{"formula": "amorphous HfO2 with a surface OH density of 6.7 nm⁻²", "case": "O atom (bonded to N) of intact adsorbed N2O, surface coverage 0.84 nm⁻²", "xc": "HSE06 ΔSCF on r2SCAN+rVV10 geometries", "remark": "its lab check passed, but had no case like this; one small patch, and a learned potential made the glass; less sure, as electrons probably drifted into a level that the hole pulls down", "O 1s BE (vs. E_vac of the adsorbate-free surface, one-point calibration to experiment) [eV]": 540.20, "O 1s CLS relative to the substrate component [eV]": 5.85}
{"formula": "bare Ru(0001)", "case": "O atom (in CHO2; bonded to C, and to Ru of the surface) of reacted HCOOH (split into CHO2 (on Ru) and H (on Ru)), coverage 0.99 per nm²", "xc": "PBEsol ΔSCF on r2SCAN+rVV10 geometries", "remark": "other products may be lower", "O 1s core-level binding energy (CLBE, Fermi-level reference, aligned to one measured peak) [eV]": 531.19}
{"formula": "Ru(0001)/a-SiO2/Ru(0001) stack with 1.1 extra O atoms per nm²", "case": "O atom (bonded to 2 Si at 1.60 to 1.62 Å with an angle of 157°; 3.8 Å into the amorphous SiO2 from the electrode's outer plane) in a stack", "xc": "LAK ΔSCF on r2SCAN geometries", "remark": "atoms' shifts narrowly missed their lab check; one small model of the interface; the oxide's binding energies are probably too high", "O 1s core-electron binding energy (CEBE) from the Fermi level, with one-line calibration to experiment [eV]": 532.22}
{"formula": "amorphous Al2O3 with a surface OH density of 7.2 nm⁻²", "case": "surface O atom (bonded to H and 2 Al; donating an H bond to O; 2.5 Å below the adsorbate-free surface's top heavy atom) beside reacted SiHCl3 (split into Cl2H2OSi (with OH from the slab, with no bond to the surface) and Cl (on Al)), surface coverage 0.90 nm⁻²", "xc": "HSE06 ΔSCF on r2SCAN+rVV10 geometries", "remark": "its lab check passed, but had no case like this; one small patch, and a learned potential made the glass; the surface is metastable, as it has a lower form; other products may be lower", "O 1s BE (vs. E_vac of the adsorbate-free surface, one-point calibration to experiment) [eV]": 537.78, "O 1s CLS relative to the substrate component [eV]": 1.79}
{"formula": "adsorbate-free cubic-phase TaN(100) with structural distortion", "case": "O atom (in CHO2; bonded to C, and to Ta of the surface; one of 2 alike) of reacted HCOOH (split into CHO2 (on Ta) and H (on N)), surface coverage 0.65 nm⁻²", "xc": "RPBE ΔSCF on r2SCAN+rVV10 geometries", "remark": "its lab check passed, but had no case like this; the thin slab distorts; the surface is metastable, as it has a lower form; the slab is probably too thin, so it may be 0.4 eV off; other products may be lower", "O 1s core-level binding energy (CLBE, Fermi-level reference, aligned to one measured peak) [eV]": 532.48}
{"formula": "amorphous Si2N2O with 1.7 NH2, 3.4 OH and 3.4 NH per nm²", "case": "surface O atom (bonded to 2 Si; 2.8 Å below the surface's top heavy atom; one of 5 alike)", "xc": "HSE06 ΔSCF on r2SCAN+rVV10 geometries", "remark": "its lab check passed, but had no case like this; one small patch, and a learned potential made the glass; the surface is metastable, as it has a lower form", "O 1s core-electron binding energy (CEBE) relative to vacuum after calibration to a single measured line [eV]": 536.62, "O 1s CLS relative to the substrate component [eV]": 0.30}
{"formula": "fluorine-terminated (101) surface of α-cristobalite SiO2 with 4.9 F atoms/nm²", "case": "surface O atom (bonded to Si, and to O of the adsorbate; 2.5 Å below the adsorbate-free surface's top heavy atom) beside adsorbed atomic O, surface coverage 0.61 nm⁻²", "xc": "r2SCAN ΔSCF on r2SCAN+rVV10 geometries", "remark": "its lab check passed, but had no case like this; a bond of the surface opens; less sure, as electrons probably drifted into a level that the hole pulls down", "O 1s BE (vs. E_vac of the adsorbate-free surface, one-point calibration to experiment) [eV]": 540.30, "O 1s CLS relative to the substrate component [eV]": 1.32, "final-state contribution to the O 1s core-level shift relative to the substrate peak [eV]": -0.17}
{"formula": "amorphous InGaZnO4 with a surface OH density of 6.9 nm⁻²", "case": "surface O atom (bonded to H and Ga, and to Zr of the adsorbate; donating an H bond to O; 1.1 Å below the adsorbate-free surface's top heavy atom) beside intact adsorbed ZrCp(NMe2)3, surface coverage 0.86 nm⁻²", "xc": "PBEsol ΔSCF on r2SCAN+rVV10 geometries", "remark": "its lab check passed, but had no case like this; one small patch, and a learned potential made the glass; the surface is metastable, as it has a lower form; at best metastable, as a reacted form is lower", "O 1s BE (vs. E_vac of the adsorbate-free surface, one-point calibration to experiment) [eV]": 536.29, "O 1s CLS relative to the substrate component [eV]": 1.64}
{"formula": "clean NiSi(010) surface (indexed in Pnma with b as the shortest axis)", "case": "O atom (bonded to H and C, and to Si of the surface) of intact adsorbed iPrOH, surface coverage 0.89 nm⁻²", "xc": "r2SCAN ΔSCF on r2SCAN+rVV10 geometries", "remark": "its lab check passed, but had no case like this; the thin slab distorts; the surface is metastable, as it has a lower form", "O 1s core-level binding energy (CLBE, Fermi-level reference, aligned to one measured peak) [eV]": 533.83}
{"formula": "bare NiAl(110)", "case": "O atom (in OS; bonded to S, and to Al of the surface) of reacted SOCl2 (split into OS (on Al and Ni) and 2 × Cl (on Al and Ni)), coverage 1.08 per nm²", "xc": "r2SCAN ΔSCF on r2SCAN+rVV10 geometries", "remark": "its lab check passed, but had no case like this; other products may be lower", "O 1s core-level binding energy (CLBE, Fermi-level reference, aligned to one measured peak) [eV]": 529.96}
{"formula": "a-Al2O3/a-SiO2 stack", "case": "mean line of the regular O atoms inside the amorphous SiO2 in a stack", "xc": "HSE06 ΔSCF", "remark": "one small model of the interface; includes this model's interface dipole", "O 1s binding energy relative to the valence band maximum of amorphous Al2O3, calibrated to one measured peak [eV]": 529.25}
{"formula": "pristine molybdenum (110) substrate", "case": "O atom (bonded to C and Hf) of intact adsorbed Hf(OMe)4, surface coverage 0.89 nm⁻²", "xc": "RPBE ΔSCF on r2SCAN+rVV10 geometries", "remark": "its lab check passed, but had no case like this; the hole is probably overscreened in this small cell", "O 1s core-level binding energy (CLBE, Fermi-level reference, aligned to one measured peak) [eV]": 531.53}
{"formula": "bare Si(100) p(2×2) surface with tilted dimers", "case": "O atom (in Cl2MoO; bonded to Mo, and to Si of the surface) of reacted MoOCl4 (split into Cl2MoO (on Si) and 2 × Cl (on Si)), surface coverage 0.85 nm⁻²", "xc": "PBEsol ΔSCF on r2SCAN+rVV10 geometries", "remark": "its lab check passed, but had no case like this; other products may be lower; less sure, as electrons probably drifted into a level that the hole pulls down", "O 1s BE (vs. E_vac of the adsorbate-free surface, one-point calibration to experiment) [eV]": 536.45}
{"formula": "Ir(111) with a quarter monolayer of O adsorbed at fcc hollows in a (2×2) pattern", "case": "surface O atom (bonded to 3 Ir, and to Sn of the adsorbate; level with the adsorbate-free surface's top heavy atom) beside intact adsorbed Sn(NMe2)4, surface coverage 0.98 nm⁻²", "xc": "PBEsol ΔSCF on r2SCAN+rVV10 geometries", "remark": "its lab check passed, but had no case like this; partly dissociated, with a bond stretched by over 18%", "O 1s core-level binding energy (CLBE, Fermi-level reference, aligned to one measured peak) [eV]": 530.75}
{"formula": "amorphous HfO2 between TaN(001) electrodes with 4.8 more O per nm²", "case": "O atom (bonded to 4 Hf at 2.14 to 2.33 Å; 4.2 Å into the amorphous HfO2 from the electrode's outer plane) in a stack", "xc": "PBEsol ΔSCF on r2SCAN geometries", "remark": "atoms' shifts narrowly missed their lab check; one small model of the interface; the stack has a lower, rebuilt form; the oxide's binding energies are probably too high", "O 1s core-electron binding energy (CEBE) from the Fermi level, with one-line calibration to experiment [eV]": 531.28}
{"formula": "hydroxylated monoclinic ZrO2(-111) surface (4.5 bridging OH/nm²)", "case": "O atom (bonded to C, and to Zr of the surface; accepting an H bond from O) of intact adsorbed hexafluoroacetylacetone (enol), surface coverage 0.75 nm⁻²", "xc": "PBEsol ΔSCF on r2SCAN+rVV10 geometries", "remark": "its lab check passed, but had no case like this; at best metastable, as a reacted form is lower; a bond of the surface opens", "O 1s BE (vs. E_vac of the adsorbate-free surface, one-point calibration to experiment) [eV]": 536.34, "O 1s CLS relative to the substrate component [eV]": 1.51}
{"formula": "amorphous Al2O3 between TiN(001) electrodes with 5.2 more O per nm²", "case": "O atom (bonded to 3 Al at 1.91 to 2.00 Å and 1 Ti at 2.04 Å; 2.0 Å into the amorphous Al2O3 from the electrode's outer plane) in a stack", "xc": "PBEsol ΔSCF on r2SCAN geometries", "remark": "atoms' shifts narrowly missed their lab check; one small model of the interface; the stack has a lower, rebuilt form; the oxide's binding energies are probably too high", "O 1s core-electron binding energy (CEBE) from the Fermi level, with one-line calibration to experiment [eV]": 530.85}
{"formula": "bare RuAl(110)", "case": "O atom (bonded to C, and to Ru of the surface; one of 2 alike) of intact adsorbed Co(CO)3(NO), coverage 1.00 per nm²", "xc": "RPBE ΔSCF on r2SCAN+rVV10 geometries", "remark": "its lab check passed, but had no case like this; at best metastable, as a reacted form is lower", "O 1s core-level binding energy (CLBE, Fermi-level reference, aligned to one measured peak) [eV]": 530.88}
{"formula": "bare GaAs(110)", "case": "O atom (bonded to C, and to Ga of the surface) of intact adsorbed acetic acid, coverage 0.74 per nm²", "xc": "PBEsol ΔSCF on r2SCAN+rVV10 geometries", "remark": "its lab check passed, but had no case like this; less sure, as electrons probably drifted into a level that the hole pulls down", "O 1s BE (vs. E_vac of the adsorbate-free surface, one-point calibration to experiment) [eV]": 537.85}
{"formula": "clean C54 TiSi2(001) surface", "case": "O atom (bonded to C, and to Ti of the surface; one of 2 alike) of intact adsorbed W(CO)6, surface coverage 0.64 nm⁻²", "xc": "RPBE ΔSCF on r2SCAN+rVV10 geometries", "remark": "its lab check passed, but had no case like this; the thin slab distorts; the surface is metastable, as it has a lower form; at best metastable, as a reacted form is lower", "O 1s core-level binding energy (CLBE, Fermi-level reference, aligned to one measured peak) [eV]": 530.27}
{"formula": "pristine platinum (111) substrate", "case": "O atom (in O3Ru; bonded to Ru) of the adsorbed product of the step RuO4 → RuO3* + O*, surface coverage 0.94 nm⁻²", "xc": "RPBE ΔSCF on r2SCAN+rVV10 geometries", "remark": "its lab check passed, but had no case like this; the program warned about the relaxation's electronic state; the product may have lower forms", "O 1s core-level binding energy (CLBE, Fermi-level reference, aligned to one measured peak) [eV]": 529.39}
{"formula": "pristine copper (111) substrate", "case": "O atom (bonded to H and C; donating an H bond to O) of intact adsorbed acetylacetone (enol), surface coverage 1.14 nm⁻²", "xc": "r2SCAN ΔSCF on r2SCAN+rVV10 geometries", "remark": "its lab check passed, but had no case like this", "O 1s core-level binding energy (CLBE, Fermi-level reference, aligned to one measured peak) [eV]": 532.95}
{"formula": "AlN(0001), with OH on three in four of the top Al atoms and H2O on the rest", "case": "surface O atom (bonded to 2 H and Al; donating an H bond to Cl, donating an H bond to O; 0.1 Å below the adsorbate-free surface's top heavy atom) beside reacted HfCl4 (split into Cl3Hf (on O) and Cl (with no bond to the surface)), coverage 1.00 per nm²", "xc": "r2SCAN ΔSCF on r2SCAN+rVV10 geometries", "remark": "its lab check passed, but had no case like this; the slab has an unscreened polarization field; the surface is metastable, as it has a lower form; the slab's own field lowers the top's lines by roughly 0.55 eV against the substrate's; other products may be lower", "O 1s BE (vs. E_vac of the adsorbate-free surface, one-point calibration to experiment) [eV]": 537.14}
{"formula": "amorphous HfO2 sandwiched between TiN(001) electrodes with 5.2 additional O atoms/nm²", "case": "O atom (bonded to 1 Al at 1.90 Å, 1 Ti at 1.92 Å and 1 Hf at 2.09 Å; bonded to the added Al; 1.5 Å into the amorphous HfO2 from the electrode's outer plane) at Al on N's site (0.7 Å outside the electrode's outer plane) in a stack", "xc": "LAK ΔSCF on r2SCAN geometries", "remark": "atoms' shifts narrowly missed their lab check; one small model of the interface; the stack has a lower, rebuilt form; includes a wider rearrangement of the stack; atoms move off their sites; the oxide's binding energies are probably too high", "O 1s core-electron binding energy (CEBE) from the Fermi level, with one-line calibration to experiment [eV]": 530.18}